{"compound": "Co", "space_group": "No. 225", "system": "ledge along [011] on the (100)-oriented surface, no reconstruction, monolayer-high, from the (7 -1 1) vicinal surface with 8.6 Å wide terraces", "method": "RPBE on rescaled PBEsol geometries", "remark": "the same calculation in r2SCAN+rVV10 missed its lab check", "formation energy per step-edge period [meV]": 189, "ledge energy per unit length [meV/Å]": 75.3}
{"compound": "CuAu-I ordered InGaAs2", "space_group": "P-4m2", "system": "Cd on Ga's site, In and Ga in alternate (001) planes (the real alloy is mostly random), charge -1, atom: As with 1 Ga at 2.42 Å, 2 In at 2.59 Å and 1 Cd at 2.62 Å, 2.6 Å from the defect", "method": "r2SCAN ΔSCF", "remark": "such values missed their lab check; one k-point can split like atoms by about 0.3 eV", "As 3d binding energy shift with respect to the pristine bulk [eV]": -0.54, "initial-state As 3d binding-energy shift with respect to the pristine crystal [eV]": -0.56, "final-state term of the As 3d CLS (referenced to the defect-free bulk) [eV]": 0.02}
{"compound": "monoclinic ZrO2", "system": "Ag_Zr, μ_tot(q = +1) = 0 μB, μ_tot(q = 0) = 1 μB", "method": "DFT-r2SCAN", "remark": "the same atoms are lower as another defect; the spin is unsure; one charge is never the lowest (negative U); such values missed their lab check", "Franck–Condon energy EFC in final charge state 0, from the ground-state geometry of initial charge state +1 [eV]": 1.62}
{"compound": "corundum (Al2O3)", "system": "nearest-neighbor Hf_Al–H_i pair, μ_tot(q = 0) = 0 μB, μ_tot(q = -1) = 1 μB", "method": "DFT-r2SCAN", "remark": "from an extrapolated curve; such values missed their lab check", "Franck–Condon energy EFC in final charge state -1, from the ground-state geometry of initial charge state 0 [eV]": 1.08, "HR factor, q = -1, starting at the q = 0 geometry": 15}